{"formula": "InAl2Ga2PAs4", "sg": "Cm", "xc": "optPBE-vdW", "remark": "doubtful: it includes the strain energy of another functional's geometry", "energy of mixing from InAl4PAs4 and InGa4PAs4 in the Cm structure [meV/atom]": 0.491}